Calculated properties

Within r²SCAN+U, monoclinic NaUGeO5 in C2/c, no. 15 is found to have a shortest Ge–O distance of 1.75 angstrom, a shortest U–O distance of 2.10 angstrom and a shortest Na–O distance of 2.34 angstrom.